First-principles data

Compound & Space group & Theory & Result \\
\hline
Th2RuIr3Si4 & P-4m2 & r²SCAN & resistivity–mean free path product along the worst axis 93.0 ×10⁻¹⁶ Ω m² \\
Cr$_2$AuHS$_4$ & No. 187 & r²SCAN & maximum integrated spin magnetization within an atomic sphere 2.75 μ_B; mean spin splitting ⟨ΔE$_s$⟩ of the filled bands (topmost 1 eV) 0.010 eV; mean spin-splitting energy over the first 1 eV of the unoccupied bands 0.028 eV; E(best non-AM order) − E(best AM order) 2.7 meV per magnetic atom \\